Crystal & System & Functional & Remark & Result \\
\hline
the gas-phase protolysis RuCl2(CO)3 + N2H4 → Ru(NH2NH)Cl(CO)3 + HCl & - & ωB97M-V//ωB97X-D3(BJ) & this method missed its lab check on activation energies & enthalpy of the singlet transition state for step 1 of 2 relative to the separated reactants at 298 K -34.3 kJ/mol \\
Ir(CH2CHCH2)(CO)3 + N2O → IrO(CH2CHCH2)(CO)3 + N2 (O transfer, gas phase) & - & PW6B95-D3(BJ)//ωB97X-D3(BJ) & the same calculation in ωB97M-V missed its lab check on activation energies; a far lower saddle may exist & enthalpy of the singlet transition state for step 1 of 2 relative to the separated reactants at 298 K 184.1 kJ/mol \\
the gas-phase ligand exchange TiF4 + SnCl4 → TiClF3 + SnCl3F & - & CCSD(T)//ωB97X-D3(BJ) & not checked against measurements; its basis overbinds saddles with such heavy atoms, so the barrier is probably too low & enthalpy of the singlet transition state for step 1 of 2 relative to the separated reactants at 298 K 21.7 kJ/mol \\
CuI + N2O → CuOI + N2 (O transfer, gas phase) & - & ωB97M-V//ωB97X-D3(BJ) & this method missed its lab check on activation energies; a far lower saddle may exist & enthalpy of the transition state at 298 K relative to the separated reactants for step 1 of 2 on the triplet pathway 195.0 kJ/mol \\
the gas-phase silylation IrCl(CO)3 + Si2Cl6 → Ir(SiCl3)(CO)3 + SiCl4 & - & r2SCAN-D4//ωB97X-D3(BJ) & not checked against measurements & enthalpy of the singlet transition state for step 2 of 2 relative to the separated reactants at 298 K -10.3 kJ/mol \\
the gas-phase ligand exchange Ir(acac)3 + BH3 → IrH(acac)2 + BH2OC(CH3)(CHC(CH3)(O)) & acac: acetylacetonate & PBE0-D3(BJ)//ωB97X-D3(BJ) & not checked against measurements & enthalpy of the singlet transition state for step 2 of 2 relative to the separated reactants at 298 K -43.4 kJ/mol \\
gas-phase reaction Al(CH3CH(CH3)O)(CH3)2 + Si(OH)3(Si(OH)3) → Al(CH3CH(CH3)O)(Si(OH)3)(CH3) + Si(OH)3(CH3) & second reactant: a molecular model of an oxygen vacancy, which is an Si-Si bond; surface modeled: silica & r2SCAN-D4//ωB97X-D3(BJ) & not checked against measurements; another of the model's groups binds in the highest saddle, which may lie too low; a lower saddle may exist & enthalpy of the singlet transition state for step 1 of 2 relative to the separated reactants at 298 K -3.2 kJ/mol \\
gas-phase reaction Ru(cyclo[CHCHCHCHN])(EtCp) + Si(NH2)4 → Ru(cyclo[CHCHCHCHN])(NH2) + Si(NH2)3(cyclo[C(CH2CH3)CHCHCHCH]) & second reactant: a molecular model of an amino group; surface modeled: silicon nitride & r2SCAN-D4//ωB97X-D3(BJ) & not checked against measurements & enthalpy of the singlet transition state for step 2 of 2 relative to the separated reactants at 298 K 214.1 kJ/mol \\